Computed values

crystal; symmetry; theory; incompressibility [GPa]
Mn3TeO6; R3, rhombohedral; MACE-MPA-0 (machine-learned potential); 139